Compound, Symmetry, Method, Remark, Result
monoclinic AlGa2As2N, Pm, PET-OMat-S (machine-learned potential), -, shear modulus (Hill average) 47.25 GPa; Young's modulus (Hill average) 118.7 GPa; highest zone-centre vibration of the computed cell 526.0 cm⁻¹; energy of mixing from Ga2AlN3 and Ga2AlAs3 in the Pm structure 224.1 meV/atom; Poisson's ratio (Hill average) 0.256; Vickers hardness (empirical estimate) 7.134 GPa
monoclinic ordered Sn0.5Ge0.25Si0.25O2, P2/m, MACE-MPA-0 (machine-learned potential), -, shear modulus (Hill average) 113.2 GPa; Young's modulus (Hill average) 286.5 GPa; highest zone-centre vibration of the computed cell 797.0 cm⁻¹; Poisson's ratio (Hill average) 0.266; longitudinal speed of sound in a polycrystal 7.659 km/s; transverse speed of sound in a polycrystal 4.327 km/s
rhombohedral ordered Ga0.6Al0.4P0.2As0.8, R3m, GFN1-xTB (tight binding), -, shear modulus (Hill average) 31.22 GPa; Young's modulus (Hill average) 80.10 GPa; elastic constant C11 109.1 GPa; elastic constant C12 40.50 GPa; elastic constant C13 34.35 GPa; elastic constant C33 116.9 GPa
InGaSe2, P63mc, SevenNet-l3i5+D3(BJ) (machine-learned potential), -, shear modulus (Hill average) 12.21 GPa; Young's modulus (Hill average) 32.41 GPa; elastic constant C11 66.91 GPa; elastic constant C12 34.59 GPa; elastic constant C13 12.96 GPa; elastic constant C33 41.97 GPa
monoclinic CdZn4MgO6, Cm, SevenNet-0 (machine-learned potential), -, shear modulus (Hill average) 36.27 GPa; Young's modulus (Hill average) 99.03 GPa; highest zone-centre vibration of the computed cell 527.0 cm⁻¹; energy of mixing from MgZn5O6 and MgCd5O6 in the P31m structure 5.385 meV/atom
monoclinic NbTiO4, Pc, PET-OMat-S (machine-learned potential), -, shear modulus (Hill average) 88.10 GPa; Young's modulus (Hill average) 230.1 GPa; highest zone-centre vibration of the computed cell 631.2 cm⁻¹; Poisson's ratio (Hill average) 0.306; longitudinal speed of sound in a polycrystal 8.018 km/s; transverse speed of sound in a polycrystal 4.241 km/s
HFeSe2, Pnnm, PET-OMat-S (machine-learned potential), -, shear modulus (Hill average) 69.13 GPa; Young's modulus (Hill average) 171.0 GPa
orthorhombic NiPdPtFe3, Amm2, MACE-MPA-0 (machine-learned potential), -, shear modulus (Hill average) 74.76 GPa; Young's modulus (Hill average) 196.6 GPa; Poisson's ratio (Hill average) 0.315; longitudinal speed of sound in a polycrystal 5.011 km/s; transverse speed of sound in a polycrystal 2.605 km/s; elastic Debye temperature 366.7 K
tetragonal ordered In0.8Al0.2As0.8Sb0.2, I-4, PET-OMAD-S (machine-learned potential), -, shear modulus (Hill average) 24.82 GPa; Young's modulus (Hill average) 64.36 GPa; elastic constant C11 79.85 GPa; elastic constant C12 35.82 GPa; elastic constant C13 42.25 GPa; elastic constant C33 74.18 GPa
monoclinic Ti5ZrN6, C2/m, MACE-MPA-0 (machine-learned potential), -, shear modulus (Hill average) 143.1 GPa; Young's modulus (Hill average) 360.4 GPa; Poisson's ratio (Hill average) 0.259; longitudinal speed of sound in a polycrystal 8.784 km/s; transverse speed of sound in a polycrystal 5.007 km/s; elastic Debye temperature 767.7 K
Sn3GeS6Se2, P1, PBEsol, -, shear modulus (Hill average) 8.09 GPa; Young's modulus (Hill average) 20.37 GPa; highest zone-centre vibration of the computed cell 380.9 cm⁻¹; energy of mixing from Sn2S3Se and Ge2S3Se in the C2 structure -0.377 meV/atom; Poisson's ratio (Hill average) 0.259; longitudinal speed of sound in a polycrystal 2.520 km/s
MnCoSb4, P2/m, MACE-MPA-0 (machine-learned potential), -, shear modulus (Hill average) 45.16 GPa; Young's modulus (Hill average) 107.2 GPa
rhombohedral ordered In1.5Al0.5O3, R3, PBEsol, -, shear modulus (Hill average) 76.82 GPa; Young's modulus (Hill average) 201.5 GPa; elastic constant C11 319.2 GPa; elastic constant C12 155.5 GPa; elastic constant C13 110.6 GPa; elastic constant C33 240.1 GPa
tetragonal AlZn2Mn3, P4/mmm, MACE-MPA-0 (machine-learned potential), -, shear modulus (Hill average) 66.21 GPa; Young's modulus (Hill average) 167.7 GPa; elastic constant C11 206.9 GPa; elastic constant C12 51.36 GPa; elastic constant C13 103.0 GPa; elastic constant C33 148.8 GPa
rhombohedral Bi2PdPtY2, R3m, PET-MAD-S 1.6 (machine-learned potential), -, shear modulus (Hill average) 37.24 GPa; Young's modulus (Hill average) 98.32 GPa; elastic constant C11 142.4 GPa; elastic constant C12 66.95 GPa; elastic constant C13 63.49 GPa; elastic constant C33 147.4 GPa
rhombohedral GaTlGe2Te2, R3m, LDA, -, shear modulus (Hill average) 20.47 GPa; Young's modulus (Hill average) 51.01 GPa; elastic constant C11 79.43 GPa; elastic constant C12 22.15 GPa; elastic constant C13 14.93 GPa; elastic constant C33 48.84 GPa
Si6CSnGe4, Cm, GFN1-xTB (tight binding), -, shear modulus (Hill average) 36.93 GPa; Young's modulus (Hill average) 96.72 GPa; highest zone-centre vibration of the computed cell 576.4 cm⁻¹
monoclinic ordered Ta0.5Nb0.5As2, Cm, PBEsol, -, shear modulus (Hill average) 100.7 GPa; Young's modulus (Hill average) 244.7 GPa; Poisson's ratio (Hill average) 0.215; longitudinal speed of sound in a polycrystal 5.561 km/s; transverse speed of sound in a polycrystal 3.352 km/s; elastic Debye temperature 423.4 K
In4GaP5, R3m, GFN1-xTB (tight binding), -, shear modulus (Hill average) 27.71 GPa; Young's modulus (Hill average) 73.32 GPa; elastic constant C11 108.3 GPa; elastic constant C12 49.57 GPa; elastic constant C13 45.88 GPa; elastic constant C33 123.3 GPa
trigonal VZr2N3, P-3m1, PET-OMat-S (machine-learned potential), -, shear modulus (Hill average) 124.8 GPa; Young's modulus (Hill average) 318.2 GPa; elastic constant C11 376.9 GPa; elastic constant C12 143.7 GPa; elastic constant C13 174.4 GPa; elastic constant C33 380.3 GPa
monoclinic ordered W0.25Mo0.75S1.5Te0.5, Pm, SevenNet-l3i5+D3(BJ) (machine-learned potential), -, shear modulus (Hill average) 20.10 GPa; Young's modulus (Hill average) 54.49 GPa; highest zone-centre vibration of the computed cell 456.6 cm⁻¹; Poisson's ratio (Hill average) 0.356
Cd6Se3Te2S, Cm, PET-OMAD-S (machine-learned potential), -, shear modulus (Hill average) 14.24 GPa; Young's modulus (Hill average) 38.85 GPa; highest zone-centre vibration of the computed cell 264.6 cm⁻¹; energy of mixing from Cd2SeTe and Cd2SeS in the R3m structure -0.605 meV/atom
cubic Ni3FeO4, Pm-3m, SevenNet-l3i5 (machine-learned potential), not the ground state, shear modulus (Hill average) 93.17 GPa; Young's modulus (Hill average) 247.6 GPa; highest zone-centre vibration of the computed cell 384.6 cm⁻¹; energy of mixing from FeO and NiO in the Fm-3m structure 121.5 meV/atom; Poisson's ratio (Hill average) 0.329; longitudinal speed of sound in a polycrystal 7.594 km/s
Na2Cd3Se3S, R3m, PET-OMAD-S (machine-learned potential), -, shear modulus (Hill average) 12.72 GPa; Young's modulus (Hill average) 34.20 GPa; highest zone-centre vibration of the computed cell 318.3 cm⁻¹; energy of mixing from Na2Cd3S4 and Na2Cd3Se4 in the P-43m structure -0.725 meV/atom